Ta₅Ru, (010) thin film, about 14 Å thick ({110} on the underlying cubic axes), with Nb for the outermost Ta | PBEsol | E_vac − EF: 4.59 eV
rhombohedral Gd₃InO₆ (R3̄), In-site Pb (site 2 of 2), 1 in 4 | PET-OMat-S (machine-learned potential) | substitution energy E_sub: 1.73 eV
Ru₂PtGa₃, (010) thin film, about 13 Å thick ({110} on the underlying cubic axes) | PBEsol (remark: doubtful) | electronic density of states near the Fermi level (within about 0.2 eV): 0.473 states/eV per atom
Ni (R-3m) | PBEsol+DMFT | largest persistent d-electron local moment in the paramagnet: 0.325 μ_B | largest instantaneous d-shell magnetic moment: 1.041 μ_B | quasi-particle mass in units of the bare band mass: 2.244
tetragonal In₃SbSe₂ (I4/mmm), neutral Sb antisite on the In site (next to 1 Sb and 5 Se), 30-atom cell, from the pure elements | r2SCAN+SOC (remark: doubtful: it includes the strain energy of another functional's geometry) | defect formation energy: 1.21 eV
Ti5O2 (C2/c), (001) surface, 13.4 Å film | r2SCAN+rVV10 | E_vac − EF: 3.13 eV
Li2YLuPt2Ge2 (P-4m2) | r²SCAN | volume per atom: 16.8 A^3/atom
Y4N2Te3 (C2/m), (010) surface, 4.0 Å film | PET-MAD-S 1.6 (machine-learned potential) | surface energy: 0.62 J m-2
cubic ZnInSn (F4̄3m), (110) surface, 4.6 Å film | HISS (remark: doubtful: it includes the strain energy of another functional's geometry) | surface energy: 0.52 J m-2
monoclinic HfTiMoSi₆ (P2), neutral Si antisite on the Ti site, 36-atom cell, from the pure elements | MACE-MPA-0 (machine-learned potential) | defect formation energy: 3.88 eV
monoclinic Cd₃Hg₃S₂Te₄ (Pm), neutral missing Te atom (site 2 of 4), 24-atom cell, from the pure elements | HSE06 (remark: doubtful: it includes the strain energy of another functional's geometry) | defect formation energy: 1.70 eV
rhombohedral ordered Ir₃Te₀.₅S₁.₅ (R3) | r²SCAN | mass density: 13.45 g/cc | average nearest-neighbor distance: 2.360 Å | a-axis length: 6.159 Å | lattice parameter c: 15.53 Å | mean Te–neighbor distance (6 nearest neighbors): 2.611 Å | mean S–neighbor distance (6 nearest neighbors): 2.432 Å
monoclinic Ca₂Pd₆Ga (C2/m) | BEEF-vdW | enthalpy of formation: -0.65 eV per atom
rhombohedral Sn₂AsTe (R3m), (112̄0) surface, 8.2 Å film | r²SCAN (remark: doubtful) | E_vac − EF: 4.30 eV
cubic Ni₈N (Fm3̄m), (111) surface, 12.3 Å film | optPBE-vdW (remark: doubtful: it includes the strain energy of another functional's geometry) | surface energy: 1.99 J m-2
CaPb₂O₂Cl₂, Pb-site Sb in a sheet, 1 in 10 | r²SCAN | total magnetization of the cell: 1 μ_B | maximum spin magnetic moment on a single atom: 0.134 μ_B